Calculated properties

1. Ti6CSb2 [Fm-3m, no. 225]: HSE06 hybrid DFT average DOS within approximately ±0.2 eV of the Fermi level 0.734 states/eV per atom
2. BaMgZn2Ga2 [P-3m1]: HSE06 hybrid DFT average DOS within approximately ±0.4 eV of the Fermi level 0.389 states/eV per atom
3. ZnInGa [C2/m], (001) surface, 6.0 Å film: MVS (remark: doubtful: the run may have ended in a false, metastable or unconverged electronic or spin state) work function 4.46 eV
4. HfMn4Ga [F-43m], neutral Hf vacancy, 24-atom cell: r2SCAN meta-GGA average outward displacement of the defect's nearest neighbors -0.037 angstrom, greatest distance moved by any host atom 0.054 angstrom
5. Cd2Au4Ca [I4/mmm, no. 139], Ni_Au center, site fraction 1/16: r2SCAN meta-GGA substitutional energy 1.04 eV
6. HfSe3, I_Se center (3-fold site) in a sheet, site fraction 1/48: DFT-LDA (remark: doubtful: it includes the strain energy of another functional's geometry) substitutional energy -0.55 eV
7. VNbS6 [P-1, no. 2]: rev-vdW-DF2 mean separation ⟨d⟩ between vanadium and its 8 closest neighbors 2.477 angstrom
8. Zn3Ir4Si [I4/mmm, no. 139], Cu_Zn center (14-fold site), site fraction 1/12: r2SCAN meta-GGA average DOS within approximately ±0.4 eV of the Fermi level 0.335 states/eV per atom
9. Na3Ba2CaSb2Bi [Amm2, no. 38]: PET-OMAD-S+D3(BJ) (machine-learned potential) Hill shear modulus 22.10 GPa, Young's modulus (Voigt–Reuss–Hill average) 53.95 GPa, frequency of the highest optical mode at Γ in the computed cell 206.2 cm⁻¹, mixing energy relative to Na3Ba3Sb2Bi and Na3Ca3Sb2Bi in the P-62m structure 2.155 meV atom⁻¹, ν_VRH 0.221, longitudinal wave velocity of the polycrystalline aggregate 3.490 km/s
10. Hg3Zn2SeTe4 [Imm2]: PET-OMAD-S (machine-learned potential) Hill shear modulus 16.08 GPa, Young's modulus (Voigt–Reuss–Hill average) 43.19 GPa, ν_VRH 0.343, longitudinal wave velocity of the polycrystalline aggregate 3.064 km/s, speed of sound (shear waves, polycrystal) 1.497 km/s, elastic Debye temperature θD 160.1 K
11. TiTe [P4/nmm, no. 129], neutral Ti_i center, Te-rich limit, 32-atom supercell: PET-OMAD-S (machine-learned potential) (remark: doubtful: it includes the strain energy of another functional's geometry) E_f 3.10 eV
12. CoIr3 [P-6m2, no. 187]: HSE06 hybrid DFT average DOS within approximately ±0.2 eV of the Fermi level 0.598 states/eV per atom, spin polarization ratio near the Fermi energy 1.51 %, largest on-site spin moment 2.365 Bohr magnetons
13. MnPd3Ga2 [P4/mmm]: GGA-PBEsol ΔHf -0.45 eV per atom
14. Pt2MnSe6 [C2/m, no. 12], isolated sheet, layer number N = 1: rVV10 ΔHf -0.25 eV per atom
15. InAg2Y, thin film exposing the (110) face, ~10 Å thick: HSEsol average DOS within approximately ±0.2 eV of the Fermi level 0.431 states/eV per atom
16. ZnAg2SiTe4 [I-4, no. 82], Ga_Si center, site fraction 1/5: HSE06 hybrid DFT computed largest spacing between adjacent energy levels near the Fermi level 1.473 eV, computed energy gap between occupied and unoccupied states 0.000 eV
17. Zn8Au3CdCa4 [Cm, no. 8]: AM05 (remark: doubtful: it includes the strain energy of another functional's geometry) mixing energy relative to CaAuZn2 and CaCdZn2 in the Cmcm structure 5.152 meV atom⁻¹
18. InPdGd(10-10) surface [P-62m, no. 189], 6.6 Å thick film: GGA-PBEsol surface energy 1.39 J/m²
19. Ag3NiCo4 [Cmmm, no. 65]: GGA-PBEsol volume 12.8 Å3/atom
20. ZnCd5S4Te2 [Pmm2, no. 25]: PET-OMat-S (machine-learned potential) ΔHf -0.57 eV per atom
21. AuAgRh2P4O16 [C2/m, no. 12]: MACE-MPA-0 (machine-learned potential) volume 13.2 Å3/atom
22. ordered Hg0.4Zn0.6Te [Cm, no. 8], Li_Hg center (site 1 of 2), site fraction 1/6: r2SCAN meta-GGA a-axis length 7.617 angstrom, b lattice parameter 4.399 angstrom, c-axis lattice parameter 18.48 angstrom, average distance from the impurity site to the 4 nearest atoms 2.670 angstrom, change in cell volume per atom -1.792 %
23. V3NbO8 [Pm, no. 6]: GGA-PBEsol volume 11.2 Å3/atom
24. ordered Cd0.5Zn0.5S [F-43m, no. 216], neutral S_i center, 32 atoms per supercell: HSE06 hybrid DFT computed largest spacing between adjacent energy levels near the Fermi level 1.987 eV, computed energy gap between occupied and unoccupied states 1.987 eV
25. Sn8Rh5Ir [P-1, no. 2]: r2SCAN meta-GGA ΔHf -0.38 eV per atom
26. Pt2Mg3Ba2(1 1 0) surface [C2/m, no. 12], 12.0 Å thick film: GGA-PBEsol surface energy 0.85 J/m²
27. Ge11C(1 0 0) surface [C2, no. 5], 12.2 Å thick film: WC (remark: doubtful: it includes the strain energy of another functional's geometry) surface energy 0.67 J/m²
28. monoclinic PbSeO4(0 0 1) surface, 3.5 Å thick film: r2SCAN meta-GGA electron affinity 3.11 eV
29. Ga2TiZr2 [C2/m, no. 12]: vdW-DF-cx average DOS within approximately ±0.4 eV of the Fermi level 0.939 states/eV per atom
30. tetragonal H4NI, isolated sheet, layer number N = 1: PET-OMat-S+D3(BJ) (machine-learned potential) energy of cleavage 0.28 J/m²
31. PoHgSe2 [C2/m, no. 12], isolated sheet, 4-layer-thick film: MGGAC computed Eg (direct) 1.313 eV
32. Bi2Se3O10 [C2/c, no. 15], Pb_Bi center, site fraction 1/4: WC computed largest spacing between adjacent energy levels near the Fermi level 3.127 eV, computed energy gap between occupied and unoccupied states 0.397 eV